Simulation summary

Crystal & Case & Method & Remark & Result \\
\hline
zinc blende GaN with P on 4.17% of the anion sites & Ga$_{48}$P$_{2}$N$_{46}$ supercell, zero stress & r2SCAN+rVV10 & - & effective coordination number around Ga 3.9; average bond distance of Ga to its bonded neighbors 1.956 angstrom; effective coordination number around P 4.0; average bond distance of P to its bonded neighbors 2.211 angstrom; effective coordination number around N 4.0; average bond distance of N to its bonded neighbors 1.951 angstrom \\
rock-salt GaN doped with 16.7 at.% Cr (cation basis) & cell and ions relaxed to zero stress, single Ga$_{40}$Cr$_{8}$N$_{48}$ SQS cell & r2SCAN+rVV10 & an electronic state is unsure & effective coordination number around Ga 6.0; average bond distance of Ga to its bonded neighbors 2.103 angstrom; effective coordination number around Cr 6.0; average bond distance of Cr to its bonded neighbors 2.099 angstrom; effective coordination number around N 6.0; average bond distance of N to its bonded neighbors 2.102 angstrom \\
layered hexagonal (held flat) GaN with Ca on 8.33% of the cation sites and Ti on 8.33% of the cation sites & clamped to the wurtzite phase's (0001) plane at -2% biaxial strain, one quasi-random Ga40Ca4Ti4N48 cell & r2SCAN+rVV10 & - & effective coordination number around Ga 3.1; average bond distance of Ga to its bonded neighbors 1.836 angstrom; effective coordination number around Ca 3.9; average bond distance of Ca to its bonded neighbors 2.174 angstrom; effective coordination number around Ti 3.7; average bond distance of Ti to its bonded neighbors 1.896 angstrom \\
Ga-substituted Pbca ZrO$_{2}$ (antipolar orthorhombic), Ga/(all cations) = 12.5%, compensating O vacancy site fraction = 3.12% & polar-phase (001) in-plane lattice, ε$_{∥}$ = -2%, this phase in its lowest-energy epitaxial orientation, single quasirandom Zr$_{28}$Ga$_{4}$O$_{62}$ supercell & r2SCAN+rVV10 & - & effective coordination number around Ga 5.4; average bond distance of Ga to its bonded neighbors 2.002 angstrom; effective coordination number around Zr 6.6; average bond distance of Zr to its bonded neighbors 2.139 angstrom; effective coordination number around O 3.3; average bond distance of O to its bonded neighbors 2.119 angstrom \\